- OH-terminated monoclinic HfO2(-111) (2.3 terminal and 2.3 bridging OH nm⁻²), reaction O-H* + MoCl5 → O-MoCl4* + HCl at a full inhibitor layer of (dimethylamino)trimethylsilane (bound by SiMe3(NMe2) + H* → SiC3H9* + C2H7N; 3.1 per nm²), less one molecule per cell,, A = 1.31 nm² per cell: rev-vdW-DF2//r2SCAN+rVV10 (remark: not checked against measurements; the reference layer relaxed to a lower form) reaction energy (from the separated reactants to the separated products) 0.01 eV